The neutral Si_Ga defect in Ca₂Ir₂GaSi in P4mm (simulation box of 24 atoms) was studied in r²SCAN, where its average outward movement of the atoms coordinating the defect site equals -0.027 Å and its greatest distance moved by any host atom equals 0.028 Å.
Within r²SCAN, the neutral V_Sn defect in Y₄SnPTe₂ in P2/m (simulation box of 32 atoms) is found to have an average outward movement of the atoms coordinating the defect site of -0.028 Å and a greatest distance moved by any host atom of 0.063 Å.
The neutral Co_Ge defect in Ba₃Co₄Ge₄ in I-43m (simulation box of 33 atoms) was studied in r²SCAN (remark: doubtful), where its average outward movement of the atoms coordinating the defect site equals -0.023 Å and its greatest distance moved by any host atom equals 0.228 Å.
The neutral Rh_Sn defect in Rh₂PtSn in P4/mmm (simulation box of 32 atoms) was studied in r²SCAN, where its average outward movement of the atoms coordinating the defect site equals -0.042 Å and its greatest distance moved by any host atom equals 0.073 Å.
A neutral Ta vacancy (site 1 of 3) in TiTa3Mo4 in P4/mmm (32-atom cell) was studied in r²SCAN, where its average outward movement of the atoms coordinating the defect site equals -0.105 Å and its greatest distance moved by any host atom equals 0.106 Å.
Within r²SCAN, the neutral V_Nb defect (site 2 of 2) in Hf₂TaNb₃C₆ in P-3m1 (simulation box of 48 atoms) is found to have an average outward movement of the atoms coordinating the defect site of 0.044 Å and a greatest distance moved by any host atom of 0.081 Å.
A neutral Ba vacancy in Ba2Ir3O8 in C2/m (26-atom cell) was studied in r²SCAN, where its average outward movement of the atoms coordinating the defect site equals 0.044 Å and its greatest distance moved by any host atom equals 0.245 Å.
The neutral S_Se defect (site 2 of 2) in Hg₄S₃Se in P3m1 (simulation box of 48 atoms) was studied in GGA-PBEsol, where its average outward movement of the atoms coordinating the defect site equals -0.094 Å and its greatest distance moved by any host atom equals 0.107 Å.
The neutral V_Ca defect (site 3 of 3) in Ca₅Mg₄Y in P4/mmm (simulation box of 40 atoms) was studied in r²SCAN, where its average outward movement of the atoms coordinating the defect site equals -0.212 Å and its greatest distance moved by any host atom equals 0.572 Å.
The neutral V_Sb defect (5-fold site) in Sr₂Ir₄InSb₃ in P-4m2 (simulation box of 40 atoms) was studied in r²SCAN, where its average outward movement of the atoms coordinating the defect site equals -0.083 Å and its greatest distance moved by any host atom equals 0.272 Å.
The neutral V_Te defect in Cd₄S₃Te in P-4m2 (simulation box of 32 atoms) was studied in r²SCAN, where its average outward movement of the atoms coordinating the defect site equals -0.413 Å and its greatest distance moved by any host atom equals 0.749 Å.
A neutral Ti-on-Cu antisite in TiPdCuIn in F-43m (32-atom cell) was studied in r²SCAN, where its average outward movement of the atoms coordinating the defect site equals 0.050 Å and its greatest distance moved by any host atom equals 0.064 Å.
Within r²SCAN, the neutral V_Tl defect (8-fold site) in Pd₃Tl₂Se₂ in R-3m (simulation box of 28 atoms) is found to have an average outward movement of the atoms coordinating the defect site of 0.004 Å and a greatest distance moved by any host atom of 0.080 Å.
Within GGA-PBEsol, the neutral V_S defect (4-fold site) in Fe₃S₈ in R-3 (simulation box of 33 atoms) is found to have an average outward movement of the atoms coordinating the defect site of 0.028 Å and a greatest distance moved by any host atom of 0.238 Å.
Within r²SCAN, a neutral Co-on-Pd antisite in PdPtCo2Ge2 in P4mm (24-atom cell) is found to have an average outward movement of the atoms coordinating the defect site of -0.043 Å and a greatest distance moved by any host atom of 0.309 Å.
A neutral Al vacancy (next to 8 Al and 4 Cu) in CuAl7 in P1 (32-atom cell) was studied in r²SCAN, where its average outward movement of the atoms coordinating the defect site equals -0.044 Å and its greatest distance moved by any host atom equals 0.218 Å.
Within r²SCAN, the neutral V_Pb defect (site 2 of 2) in MgPb₂SnTe₄ in P2/m (simulation box of 32 atoms) is found to have an average outward movement of the atoms coordinating the defect site of 0.066 Å and a greatest distance moved by any host atom of 0.129 Å.
The neutral V_Co defect in PdF2-type CoF₂ (simulation box of 24 atoms) was studied in r²SCAN (remark: not the ground state), where its average outward movement of the atoms coordinating the defect site equals 0.227 Å and its greatest distance moved by any host atom equals 0.248 Å.
The neutral Br_Pb defect (site 2 of 2) in KNaPb₂Br₆ in R3 (simulation box of 30 atoms) was studied in r²SCAN, where its average outward movement of the atoms coordinating the defect site equals 0.154 Å and its greatest distance moved by any host atom equals 1.077 Å.
Within r²SCAN, the neutral v_Y defect (site 1 of 2) in Y₃VPd₁₂ in P4/mmm (simulation box of 32 atoms) is found to have an average outward movement of the atoms coordinating the defect site of -0.071 Å and a greatest distance moved by any host atom of 0.142 Å.
Within r²SCAN, the neutral Si_Sc defect in ScMnRuSi₂ in I-4m2 (simulation box of 25 atoms) is found to have an average outward movement of the atoms coordinating the defect site of 0.004 Å and a greatest distance moved by any host atom of 0.064 Å.
A neutral Al vacancy (site 4 of 7) in Ti4NbAl11 in P4mm (64-atom cell) was studied in r²SCAN, where its average outward movement of the atoms coordinating the defect site equals -0.029 Å and its greatest distance moved by any host atom equals 0.090 Å.
The neutral V_Ag defect (site 1 of 2) in MgAg₆Al in P4/mmm (simulation box of 32 atoms) was studied in r²SCAN, where its average outward movement of the atoms coordinating the defect site equals -0.033 Å and its greatest distance moved by any host atom equals 0.124 Å.
A neutral Au-on-Zr antisite in MgZrAu6 in C2/m (32-atom cell) was studied in r²SCAN, where its average outward movement of the atoms coordinating the defect site equals 0.010 Å and its greatest distance moved by any host atom equals 0.047 Å.
Within r²SCAN, a neutral Ga-on-In antisite (site 1 of 4) in In4GaBAs6 in P1 (36-atom cell) is found to have an average outward movement of the atoms coordinating the defect site of -0.139 Å and a greatest distance moved by any host atom of 0.151 Å.
Within r²SCAN, the neutral V_O defect (next to 2 Rh) in Ba₄RhO₆ in I4/mmm (simulation box of 33 atoms) is found to have an average outward movement of the atoms coordinating the defect site of -0.070 Å and a greatest distance moved by any host atom of 0.246 Å.
Within r²SCAN, the neutral V_S defect (site 3 of 3) in Y₈P₃S₄ in C2/m (simulation box of 30 atoms) is found to have an average outward movement of the atoms coordinating the defect site of 0.018 Å and a greatest distance moved by any host atom of 0.036 Å.
Within r²SCAN, the neutral V_Pd defect in CoPd₂Ni₉ in P4/mmm (simulation box of 48 atoms) is found to have an average outward movement of the atoms coordinating the defect site of -0.070 Å and a greatest distance moved by any host atom of 0.083 Å.
The neutral V_Ag defect (12-fold site) in MgAg₅Zn in P4/mmm (simulation box of 28 atoms) was studied in r²SCAN, where its average outward movement of the atoms coordinating the defect site equals -0.040 Å and its greatest distance moved by any host atom equals 0.134 Å.
The neutral V_Ga defect (site 1 of 3) in Ga₃Al₂N₂P₃ in Cm (simulation box of 30 atoms) was studied in r²SCAN (remark: doubtful: the result may have an error that comes from the set-up or the analysis), where its average outward movement of the atoms coordinating the defect site equals 0.181 Å.
The neutral In_Pd defect (site 2 of 2) in Pd₄AuIn₃ in P4/mmm (simulation box of 32 atoms) was studied in r²SCAN, where its average outward movement of the atoms coordinating the defect site equals 0.116 Å and its greatest distance moved by any host atom equals 0.309 Å.
A neutral Pd-on-Ti antisite in TiPdIn in P63/mmc (36-atom cell) was studied in r²SCAN, where its average outward movement of the atoms coordinating the defect site equals 0.030 Å and its greatest distance moved by any host atom equals 0.254 Å.